Simulation summary

At the rVV10 level, W2HfS5Te (space group P3m1) shows an electronic DOS in a window of about ±0.2 eV centered on the Fermi energy of 0.179 states/eV per atom.
At the rMS-RPBEl level, Fe8Al2Si (space group C2/m) (spins ferromagnetic) shows a magnetic moment of 1.4 μ_B/atom.
At the LDA level, Ga4Ir3Co (space group Im-3m) shows an electronic DOS in a window of about ±0.2 eV centered on the Fermi energy of 0.526 states/eV per atom and a maximum site-projected spin moment of 0.000 μ_B.
At the PBEsol level, MnNi2 (space group P21/m) (+3% uniaxial strain along [100]) shows a longest Ni bond length in the first coordination shell of 2.555 angstrom and an average lateral strain of -0.808 %.